* amorphous 5:1:6 indium-gallium-zinc oxide, O atom (neighbours In at 2.14 Å (which has 6 O), In at 2.20 Å (5 O), In at 2.21 Å (6 O)), quenched sample no. 2, free of defects, convolved with a 1 eV broadening function, energies calibrated on the observed peak of ZnO: LAK with a full core hole on r2SCAN geometries (remark: not checked against measurements; a learned potential made the glass) peak cross-section of the O K-edge absorption (1st of 2 peaks) 0.99 Mb, peak cross-section of the O K-edge absorption (2nd of 2 peaks) 0.96 Mb
* CH₃NCH₂(ads) → CH₃NCH(ads) + H(ads) on Si-terminated NiSi₂(111): harmonic transition-state theory on optB88-vdW//rev-vdW-DF2 (remark: the same calculation in rev-vdW-DF2 missed its lab check on barriers) log10 of the forward rate constant in s⁻¹ (200 °C) 5.1, log10 of the forward rate constant in s⁻¹ (300 °C) 6.5, log10 of the forward rate constant in s⁻¹ (400 °C) 7.5, log10 of the backward rate constant in s⁻¹ (300 °C, per site at unit coverages) 8.7, log10 of the reaction probability per collision from the gas (300 °C) -0.1